1. vacancy of S beside a vacancy of S across the layer in free-standing monolayer 2H-WS2: HSE06 preferred charge state when the Fermi level lies at the middle of the band gap 0.00 e, largest stable q (signed) 0.00 e, minimum stable charge state -1 e
2. F adatom on a freestanding 2H-WSe2 monolayer: HSE06 preferred charge state when the Fermi level lies at the middle of the band gap -1 e, largest stable q (signed) 1 e, minimum stable charge state -1 e
3. In_Sn in free-standing monolayer SnO: rev-vdW-DF2 preferred charge state when the Fermi level lies at the middle of the band gap -1 e
4. Na adatom on a freestanding 2H-MoTe2 monolayer: rev-vdW-DF2 preferred charge state when the Fermi level lies at the middle of the band gap 1 e
5. Co_S in free-standing monolayer 2H-MoS2: HSE06 preferred charge state when the Fermi level lies at the middle of the band gap 0.00 e, largest stable q (signed) 1 e, minimum stable charge state -1 e
6. In_Bi in free-standing monolayer BiOCl: rev-vdW-DF2 preferred charge state when the Fermi level lies at the middle of the band gap 0.00 e
7. 1T-SnS2 (monolayer, free-standing), defect: Pt adatom: dielectric-dependent range-separated hybrid r²SCAN preferred charge state when the Fermi level lies at the middle of the band gap 0.00 e, largest stable q (signed) 1 e, minimum stable charge state 0.00 e
8. neighbouring upper- and lower-sublayer S vacancies in free-standing monolayer 1T-HfS2: dielectric-dependent range-separated hybrid r²SCAN (remark: a further charge may be stable) preferred charge state when the Fermi level lies at the middle of the band gap 2 e, largest stable q (signed) 2 e, minimum stable charge state 0.00 e